GaYO2Se (space group P4mm, tetragonal); QSGW; calculated Eg (direct) 3.479 eV
InKO2 (space group R-3m, rhombohedral); r²SCAN; calculated Eg (direct) 2.978 eV
ordered In0.4Ga0.4Al0.2P (space group R3m, rhombohedral); HSE12; calculated Eg (direct) 2.044 eV
AlCs2H5 (space group P4/mmm, tetragonal); r2SCANh; calculated Eg (direct) 3.679 eV